Calculated properties

With r2SCAN molecular dynamics, we obtain for one impact of a neutral 6.8 eV Xe atom on bare Pt(111) (incident at 30° from the normal, on a line that passes 1.53 Å from Pt at the top and 1.72 Å from Pt at the top, slab at 0 K, depths below the host's highest atom, negative above it) (remark: one trajectory, not a mean) a depth of the projectile (at 122.6 fs) of -1.71 Å, a depth of the projectile (at 158.6 fs) of -1.96 Å, a depth of the projectile (at 218.6 fs) of -2.71 Å, a depth of the projectile (at 248.6 fs) of -3.13 Å, a depth of the projectile (at 278.6 fs) of -3.54 Å and a depth of the projectile (at 338.6 fs) of -4.35 Å.
With r2SCAN molecular dynamics, we obtain for one impact of a neutral 25 eV Ar atom on hydrogen-terminated silicon (100) in the 2×1 reconstruction (one H at each end of every dimer) (incident along the normal, aimed at a point 0.1 Å from the middle of the widest gap between the top atoms, on a line that passes 1.91 Å from Si 1.2 Å below the top and 0.15 Å from Si 2.5 Å below the top, slab at 0 K, depths below the host's highest atom, negative above it) (remark: the slab is thin for this impact; one trajectory, not a mean) a depth of the projectile (at 1.2 fs) of -2.77 Å, a depth of the projectile (at 7.1 fs) of -2.12 Å, a depth of the projectile (at 13 fs) of -1.47 Å, a depth of the projectile (at 19 fs) of -0.82 Å, a depth of the projectile (at 25.1 fs) of -0.17 Å and a depth of the projectile (at 31.6 fs) of 0.47 Å.